Calculated properties

ZnInTlSiTe₄ (space group I222), +0.5% [100] uniaxial strain | HISS (remark: without LO-TO splitting) | highest phonon wavenumber at q = 0 (without LO–TO splitting): 371 cm-1
AlSc₃C (space group Cmmm), in the Sc₃AlO lattice | r2SCAN meta-GGA | DOS within ~0.2 eV of EF: 0.571 states/eV per atom
InRbF₂Cl₂ (space group P4/mmm), in the CsInF₂Cl₂ lattice | mBJ | energy at which optical absorption first reaches 10 per micrometre: 7.070 eV | R at 589 nm: 3.508 % | index of refraction n for 589 nm light: 1.461 | extinction coefficient k at 589 nm: 0.000 | index of refraction n for 193 nm light: 1.676 | extinction coefficient k at 193 nm: 0.074
RbAlSi (space group P-6m2) | DFT (PBEsol) | directionally averaged hole effective mass (harmonic mean): 0.255 m_0 | GH: 22.68 GPa | Young's modulus (Voigt–Reuss–Hill average): 55.50 GPa | elastic constant C11: 103.0 GPa | elastic constant C12: 32.77 GPa
In₂PdY₃ (space group P3̄m1) | PET-OMAD-S (machine-learned potential) | heat of formation: -0.60 eV/atom
K2CdSiSe4 (space group I-42m) | rSCAN | directionally averaged hole effective mass (harmonic mean): 1.271 m_0
TlAgSe (space group P4/nmm) | DFT (PBEsol) | lowest Γ-point phonon frequency excluding acoustic modes (imaginary reported as negative): 31.82 cm-1
Ta₂BaO₆ (space group C2/m) | PET-OMAD-S (machine-learned potential) | atomic volume: 15.6 Å^3/atom